Calculated properties

## ScAlN₂ (space group C2/m, #12), C_N center (next to 3 Al and 3 Sc), substituted fraction x = 1/24
optB86b-vdW results
remark: doubtful: it includes the strain energy of another functional's geometry
substitution energy: 4.25 eV

## NbWSe₃Te (space group P3m1, #156), Ta_W center, substituted fraction x = 1/4
MACE-MPA-0 (machine-learned potential) results
remark: doubtful: it includes the strain energy of another functional's geometry
substitution energy: -0.94 eV

## In₂SeS (space group R3m, #160), As_S center, substituted fraction x = 1/7
MACE-MPA-0+D3(BJ) (machine-learned potential) results
substitution energy: 1.50 eV

## NiTeSe (space group P3m1, #156), Cl_Te center, substituted fraction x = 1/9
DFT-r2SCAN results
remark: doubtful: it includes the strain energy of another functional's geometry
substitution energy: -0.44 eV

## Ti₄N₄SO (space group Cm, #8), C_N center (site 1 of 2), substituted fraction x = 1/12
DFT-r2SCAN results
remark: doubtful: it includes the strain energy of another functional's geometry
substitution energy: 3.94 eV

## TiTaSi₂ (space group P6̄m2, #187), Hf_Ta center, substituted fraction x = 1/9
DFT-r2SCAN results
substitution energy: -0.10 eV

## ZrSnS₄ (space group P3m1, #156), In_Sn center, substituted fraction x = 1/4
PBE+D3(BJ) results
substitution energy: 0.84 eV

## SnGeSiN4 (space group Cc), In substituting for Sn, 1 in 4
TPSS results
remark: doubtful: it includes the strain energy of another functional's geometry
substitution energy: 1.61 eV

## Ga₃As₂Sb (space group P3m1, #156), S_Sb center, substituted fraction x = 1/4
revTPSS results
remark: doubtful: it includes the strain energy of another functional's geometry
substitution energy: -0.41 eV

## niobium monocarbide (space group I4/mmm, #139), B_C center, biaxial ε∥ = +1.6% on (001), doping level 1/16
LAK results
remark: doubtful: it includes the strain energy of another functional's geometry
substitution energy: 0.00 eV

## KNaI₂ (space group R3̄m, #166), Te_I center, substituted fraction x = 1/14
DFT-PBEsol results
substitution energy: 2.74 eV

## monoclinic ZrO2 (space group P21/c), F substituting for O (3-fold site), 1 in 16
DFT-PBEsol results
substitution energy: 1.06 eV